Simulation summary

crystal & symmetry & case & theory & remark & surface energy [J/m²] & observed \\
\hline
Sc3CuGe3 (10-1) surface & C2/m & - & r2SCAN meta-GGA & - & 1.39 & - \\
FeBe5 (110) surface & F-43m & - & r2SCAN meta-GGA & - & 2.24 & - \\
GaMo4Se8 (311) surface & F-43m & - & r2SCAN meta-GGA & - & 0.58 & - \\
Y3ThN4 (010) surface & Cmmm & - & r2SCAN meta-GGA & - & 1.15 & - \\
Ag2HgSiS4 & Pmn21 & (010) surface & r2SCAN+rVV10 & - & 0.34 & - \\
MoZn7 (100) surface & Fm-3m & - & r2SCAN meta-GGA & - & 1.24 & - \\
BiSc3S6 (001) surface & Fdd2 & - & r2SCAN+rVV10 & - & 0.54 & - \\
Rh5Pt4 (100) surface & I4/mmm & - & r2SCAN meta-GGA & - & 2.35 & - \\
CaPtIn2 (130) surface & Cmcm & - & r2SCAN+rVV10 & - & 1.06 & - \\
Li2LaAu (101) surface & Pmmn & - & r2SCAN meta-GGA & - & 0.68 & - \\
BaSe3 & P-421m & (211) surface & r2SCAN+rVV10 & - & 0.56 & - \\
Ni3In (221) surface & Pm-3m & - & r2SCAN meta-GGA & - & 1.64 & - \\
Na3NdBr6 & R3 & (10-11) surface & r2SCAN+rVV10 & - & 0.33 & - \\
CoRu3 & P63/mmc & (10-10) surface, no spin & DFT-LDA & - & 3.48 & - \\
B2 FeRh (210) surface & - & - & r2SCAN meta-GGA & - & 2.38 & - \\
Ag2HgSiSe4 (103) surface & I-42m & - & r2SCAN meta-GGA & - & 0.31 & - \\
Bi2O2S (001) surface & I4/mmm & - & r2SCAN meta-GGA & may be polar & 1.64 & - \\
Li2Ni3Zn4 (0001) surface & P-3m1 & no spin & r2SCAN meta-GGA & - & 1.22 & - \\
SbTeSe4 (001) surface & P2/m & - & r2SCAN+rVV10 & - & 0.18 & - \\
Ca2Pt2Ge (101) surface & C2/c & - & r2SCAN meta-GGA & - & 0.95 & - \\
CrCo3As4 (211) surface & Pm & - & r2SCAN meta-GGA & - & 1.17 & - \\
cubic Na2WO4 (310) surface & - & - & r2SCAN meta-GGA & - & 0.60 & - \\
Tm4NiTl (331) surface & F-43m & no spin & r2SCAN meta-GGA & - & 1.22 & - \\
β-MoB2 & R-3m & (10-17) surface & r2SCAN meta-GGA & - & 2.89 & - \\
half-Heusler HoPtSb (100) surface & - & - & r2SCAN+rVV10 & - & 1.48 & - \\
alpha-Si3N4 & P31c & (11-20) surface & r2SCAN+rVV10 & may be polar & 2.90 & Si3N4 (phase not stated): mean surface energy 1.8 J/m² (powder, clean, not oxidised) \\
V2Mn3Al (01-11) surface & P-3m1 & - & r2SCAN meta-GGA & - & 2.03 & - \\
Sc4ZrO (01-12) surface & R-3m & - & r2SCAN meta-GGA & - & 1.36 & - \\
ZrNi2Si2 (105) surface & I4/mmm & no spin & r2SCAN meta-GGA & - & 2.09 & - \\
Nb2Ni3Ga & P63/mmc & (11-23) surface & r2SCAN meta-GGA & - & 2.44 & - \\
PdCd6 (101) surface & Cmcm & - & r2SCAN meta-GGA & - & 0.78 & - \\
TmCoO3 (301) surface & Pnma & no spin & r2SCAN+U & may be polar & 2.10 & - \\